DFT results

| compound | symmetry | system | functional | remark | top optical phonon [cm⁻¹] |
|---|---|---|---|---|---|
| L12 PdAu3 | - | +1.5% uniaxial strain along [001] | EAM (force field) | without LO-TO splitting | 146 |
| Ge2PBr | - | sheet, -2% biaxial strain in its plane | PET-OMAD-S (machine-learned potential) | without LO-TO splitting | 372 |
| MgAl2HfO6 | R32 | - | MACE-MPA-0 (machine-learned potential) | without LO-TO splitting | 741 |
| MgRh2Al | No. 225 | - | DFT (PBEsol) | without LO-TO splitting | 347 |